{"formula": "ZnHgBe2TeSe3", "sg": "Cm, monoclinic", "xc": "r²SCAN", "mean separation ⟨d⟩ between tellurium and its 4 closest neighbors [angstrom]": 2.503, "mean separation ⟨d⟩ between selenium and its 4 closest neighbors [angstrom]": 2.459}
{"formula": "MoN (molybdenum mononitride)", "sg": "P6_3/mmc, hexagonal", "xc": "PBEsol+SOC", "DOS within ~0.4 eV of EF [states/eV per atom]": 0.433}
{"formula": "CoNiPt2Se8", "sg": "P1", "xc": "PET-OMat-S (machine-learned potential)", "remark": "doubtful: it includes the strain energy of another functional's geometry", "E_form [eV per atom]": -0.33}
{"formula": "Sc6AsP2Sb3", "sg": "C2/m, monoclinic", "xc": "r²SCAN", "volume per atom [A^3/atom]": 22.2}
{"formula": "Nb4TaHfN6", "sg": "P-6m2, hexagonal", "case": "O atom occupying a N lattice site (next to 3 Nb and 3 Ta), site fraction 1/24", "xc": "r2SCAN+SOC", "DOS within ~0.4 eV of EF [states/eV per atom]": 0.192}
{"formula": "W2Hf2C3Si", "sg": "P6_3/mmc, hexagonal", "xc": "MACE-MPA-0 (machine-learned potential)", "E_form [eV per atom]": -0.38}
{"formula": "MnNaRb2O4", "sg": "P2_1/m, monoclinic", "case": "Ru atom occupying a Mn lattice site, site fraction 1/4", "xc": "r²SCAN", "total spin magnetic moment of the cell [μB]": 7, "largest local magnetic moment (spin contribution) [μB]": 1.550}
{"formula": "In2Ni4LaCa", "sg": "Pmm2, orthorhombic", "xc": "DFT-LDA", "DOS within ~0.4 eV of EF [states/eV per atom]": 0.751}
{"formula": "cubic Laves phase Cr2Ta", "case": "Na atom occupying a Ta lattice site, site fraction 1/8", "xc": "GGA-PBEsol", "energy of substitution [eV]": 4.11}
{"formula": "MnPbAgLiCl6", "sg": "R3, rhombohedral", "xc": "HSE", "polycrystalline shear wave velocity [km/s]": 1.487, "Debye temperature (elastic) [K]": 168.9}
{"formula": "Cu6Pt5", "sg": "P1, triclinic", "xc": "GGA-PBEsol", "DOS within ~0.4 eV of EF [states/eV per atom]": 0.738}
{"formula": "RuRh2Pt6", "sg": "C2/m", "case": "(010) surface, 7.7 Å film", "xc": "GGA-PBEsol", "surface energy σ [J/m2]": 2.49}
{"formula": "Al4NiRh5", "sg": "P4/mmm, tetragonal", "case": "neutral missing Rh atom (site 1 of 3), periodic cell with 40 atoms", "xc": "r²SCAN", "mean outward relaxation of the nearest neighbours around the defect [angstrom]": -0.051, "max. displacement of host atoms [angstrom]": 0.051}
{"formula": "HgP2", "sg": "P-3m1, trigonal", "case": "S atom occupying a P lattice site, site fraction 1/18", "xc": "rVV10", "DOS within ~0.4 eV of EF [states/eV per atom]": 0.190}
{"formula": "ordered TaW2.5Mo0.5", "sg": "Pbam, orthorhombic", "xc": "GGA-PBEsol", "DOS within ~0.4 eV of EF [states/eV per atom]": 0.420}
{"formula": "PtRuHfSi2(100)", "sg": "I-4m2, tetragonal", "case": "film 7.9 angstroms in thickness", "xc": "HISS+SOC", "work function [eV]": 4.84}
{"formula": "Sr2OTe(110)", "sg": "Cmcm, orthorhombic", "case": "film 4.1 angstroms in thickness", "xc": "GGA-PBEsol", "CBM depth below vacuum [eV]": 2.05}
{"formula": "BiZn2ScO6", "sg": "R3, rhombohedral", "xc": "HSE", "remark": "doubtful", "calculated maximum bandgap in the neighbourhood of the Fermi energy [eV]": 2.922}
{"formula": "YScO4", "sg": "Cm", "case": "(010) surface, 3.5 Å film", "xc": "HISS", "calculated minimum direct band gap [eV]": 5.065}
{"formula": "MoMnGaC", "sg": "P-3m1", "case": "(11-20) surface, 4.4 Å film", "xc": "r2SCAN+rVV10", "remark": "doubtful: it includes the strain energy of another functional's geometry", "surface energy σ [J/m2]": 2.39}
{"formula": "Mo3ZrC2N2", "sg": "C2/m, monoclinic", "xc": "mBEEF", "remark": "doubtful: it includes the strain energy of another functional's geometry", "E_form [eV per atom]": -0.37}
{"formula": "AlInCu2Te4(100)", "sg": "I-42m, tetragonal", "case": "film 9.1 angstroms in thickness", "xc": "WC", "CBM depth below vacuum [eV]": 3.78}
{"formula": "SnNiMn(110)", "sg": "F-43m, cubic", "case": "film 10.2 angstroms in thickness", "xc": "HSE", "magnetic moment per atom [μB/atom]": 1.41}
{"formula": "Zr3HfSe6Te2", "sg": "P3m1, trigonal", "case": "neutral Te self-interstitial, periodic cell with 36 atoms", "xc": "optB88-vdW", "DOS within ~0.4 eV of EF [states/eV per atom]": 0.291}
{"formula": "NbTi2Ge6(001)", "sg": "C222, orthorhombic", "case": "film 13.5 angstroms in thickness", "xc": "HSEsol", "DOS within ~0.2 eV of EF [states/eV per atom]": 0.483}
{"formula": "ordered In0.25Al0.75P(010)", "sg": "Cm, monoclinic", "case": "film 9.8 angstroms in thickness", "xc": "HSE", "calculated band gap Eg [eV]": 2.42}
{"formula": "Sn2AlAg21", "sg": "Immm, orthorhombic", "xc": "GGA-PBEsol", "calculated band gap Eg [eV]": 0.00}
{"formula": "Au2Sr4N(100)", "sg": "I4/mmm, tetragonal", "case": "film 10.1 angstroms in thickness", "xc": "HSE", "work function [eV]": 2.37}
{"formula": "LaSrAsS", "sg": "R3m, rhombohedral", "xc": "GGA-PBEsol", "remark": "without LO-TO splitting", "maximum zone-center phonon frequency (no LO-TO splitting) [cm-1]": 206}
{"formula": "Nb2GeO6", "sg": "Cc, monoclinic", "xc": "r²SCAN", "calculated maximum bandgap in the neighbourhood of the Fermi energy [eV]": 2.077, "calculated energy separation between the highest filled and lowest empty states [eV]": 2.077}
{"formula": "CoNaF3", "sg": "Pnma, orthorhombic", "xc": "HISS", "remark": "not the ground state", "calculated band gap Eg [eV]": 6.19}
{"formula": "Al2PtBa2(11-20)", "sg": "R-3m, rhombohedral", "case": "film 4.3 angstroms in thickness", "xc": "DFT-LDA", "DOS within ~0.2 eV of EF [states/eV per atom]": 1.209}